Computed values

According to r2SCAN, Sc3BBi [Pm-3m] has a volume per atom of 20 Å³ per atom.

According to HSE06 with spin-orbit coupling, CdBaSb2 [No. 44] has a CB-edge spin splitting Δc from HSE06 of 283 meV, a HSE06+SOC band gap of 0.32 eV, a spin splitting at the top of the valence band with the HSE06 hybrid functional of 36 meV, a difference between the minimum direct gap and the fundamental gap (HSE06+SOC) of 0.00 eV and a HSE06 VBM valley splitting of 0.000 meV.

As measured, AuSb2 (Pa-3) has a superconducting temperature of 0.58 K. According to anisotropic Eliashberg theory in PBEsol, AuSb2 [Pa-3] has a critical temperature within the anisotropic Migdal–Eliashberg formalism of 0.3 K.

At the r2SCAN+rVV10 level, Hg2Zn2S3O12 [No. 15] shows a volume per atom of 13 Å³ per atom.